Simulation summary

When TiTeSe$_{4}$O$_{12}$ [P$\bar{1}$] is calculated with mBEEF (remark: doubtful: it includes the strain energy of another functional's geometry), the ΔH$_{f}$ is -1.3 eV atom⁻¹. When CaCr$_{2}$B$_{6}$ [Immm] is calculated with GGA-PBEsol, the average DOS within approximately ±0.4 eV of the Fermi level is 0.427 states/eV per atom. We ran PET-OMAD-S (machine-learned potential) on LuWO$_{4}$ [C2/c] and found that its cell volume per atom is 12 Å³ per atom. We ran HSEsol on monocalcium aluminate (010) [P2$_{1}$/m] (film thickness 7.5 Å) and found that its computed direct band gap is 5.382 eV. When ZrAuGe$_{2}$ [C2/m] is calculated with r²SCAN, the lattice constant a is 5.533 angstrom, the b-axis lattice constant is 5.533 angstrom and the c is 9.866 angstrom. When Sc$_{4}$ZrCu$_{5}$ (101) [P4/mmm] (film thickness 12.6 Å) is calculated with HISS (remark: doubtful: it includes the strain energy of another functional's geometry), the γ$_{surf}$ is 1.7 J/m2. When Ca2Hf3O8 [C2/m] is calculated with r²SCAN, the lattice constant a is 11.30 angstrom, the b-axis lattice constant is 6.431 angstrom, the c is 5.367 angstrom, the calculated density is 6.779 g/cm3, the ⟨d$_{NN}$⟩ is 2.099 angstrom and the cell angle beta (conventional cell) is 111.0 deg. We ran PET-MAD-S 1.6 (machine-learned potential) on Hg substituting for Au (5-fold site) in Sr2Au3Zn4Al [C222] (1 in 9) (remark: doubtful: the cells may differ in a second way, such as a distortion that only some of them made, so their differences needn't come from the stated change) and found that its substitutional energy is 0.7 eV. When FrAsSe$_{3}$ [P2$_{1}$] is calculated with HSE, the computed direct band gap is 2.229 eV. When CsScCdCl$_{6}$ [P312] is calculated with PET-OMat-S (machine-learned potential), the bulk modulus B$_{0}$ is 14 GPa. When a neutral Ga-on-La antisite defect in La$_{2}$Au$_{4}$Ga$_{3}$Sb [P$\bar{4}$m2] (30-atom supercell) is calculated with vdW-DF2, the average DOS within approximately ±0.4 eV of the Fermi level is 0.491 states/eV per atom. We ran r²SCAN on Ga on the Cd site (site 2 of 2) in Cd$_{2}$Zn$_{3}$Te$_{5}$ [Cm] (site fraction 1/6) and found that its net spin magnetisation per cell is 0.926 μB and its maximum spin magnetic moment on a single atom is 0.219 μB.